Simulation summary

TiV2W (Immm, orthorhombic)
functional: HSE12s
average DOS within approximately ±0.2 eV of the Fermi level: 1.065 states/eV per atom
average v_F: 3.640 10⁵ m/s

Mg2Sc2Li (I4/mmm), +1% biaxial strain in the (100) plane
functional: GGA-PBEsol
average DOS within approximately ±0.2 eV of the Fermi level: 1.045 states/eV per atom
strain-induced change in total energy: 0.836 meV per atom
half-trace of the in-plane stress tensor (compression negative): 0.629 GPa

Zr6PdBi2 (P-62m, hexagonal)
functional: HSE
average DOS within approximately ±0.2 eV of the Fermi level: 0.498 states/eV per atom

CuO2F (C2221), -3% biaxial strain in the (001) plane, other dimensions held
functional: vdW-DF-C09
average DOS within approximately ±0.2 eV of the Fermi level: 0.218 states/eV per atom
strain-induced change in total energy: 13.27 meV per atom
half-trace of the in-plane stress tensor (compression negative): -7.657 GPa

Hf2Fe7 (C2/m, monoclinic)
functional: GGA-PBEsol
average DOS within approximately ±0.2 eV of the Fermi level: 0.992 states/eV per atom
spin polarisation near the Fermi level: -21.86 %
highest spin magnetic moment among all atomic sites: 2.113 Bohr magnetons

Co5Si (P-62m, hexagonal)
functional: MVS
average DOS within approximately ±0.2 eV of the Fermi level: 0.958 states/eV per atom
spin polarisation near the Fermi level: -72.30 %
highest spin magnetic moment among all atomic sites: 1.713 Bohr magnetons

Pt2Si (I4/mmm), -1% uniaxial strain along [110]
functional: DFT-LDA
average DOS within approximately ±0.2 eV of the Fermi level: 0.244 states/eV per atom
average v_F: 10.83 10⁵ m/s

CaMg2La (Fm-3m, cubic)
functional: GGA-PBEsol
average DOS within approximately ±0.2 eV of the Fermi level: 0.990 states/eV per atom
average v_F: 3.322 10⁵ m/s

Pt4In3Ge (I4/mmm, tetragonal)
functional: r²SCAN
average DOS within approximately ±0.2 eV of the Fermi level: 0.352 states/eV per atom

Zr3TiC2Sn2 (P3m1, trigonal), +2.4% axial strain in the [11-20] direction
functional: HSE
average DOS within approximately ±0.2 eV of the Fermi level: 0.321 states/eV per atom
strain-induced change in total energy: 7.059 meV per atom
uniaxial stress (+ tensile, − compressive): 5.509 GPa

Co5Ge (P-3m1), at 2.5 GPa
functional: r²SCAN
average DOS within approximately ±0.2 eV of the Fermi level: 0.897 states/eV per atom
spin polarisation near the Fermi level: -66.66 %
highest spin magnetic moment among all atomic sites: 2.065 Bohr magnetons

Co4PtNi (Pmm2)
functional: BEEF-vdW
average DOS within approximately ±0.2 eV of the Fermi level: 1.113 states/eV per atom
spin polarisation near the Fermi level: -71.77 %
highest spin magnetic moment among all atomic sites: 1.786 Bohr magnetons

Ti2WPt3 (P3m1, trigonal), 12 GPa
functional: r²SCAN
remark: doubtful: the average over energy may be far from the value at the Fermi level itself, and can even change the other way
average DOS within approximately ±0.2 eV of the Fermi level: 0.707 states/eV per atom

LaNb2Si2C (P4/mmm, tetragonal)
functional: r²SCAN+rVV10
average DOS within approximately ±0.2 eV of the Fermi level: 0.521 states/eV per atom

InAl2 (P-3m1), -3% biaxial strain in the (0001) plane, other dimensions held
functional: rSCAN
average DOS within approximately ±0.2 eV of the Fermi level: 0.392 states/eV per atom
average v_F: 13.29 10⁵ m/s

HfMo2Mn (F-43m, cubic)
functional: vdW-DF-C09
average DOS within approximately ±0.2 eV of the Fermi level: 0.747 states/eV per atom
average v_F: 4.137 10⁵ m/s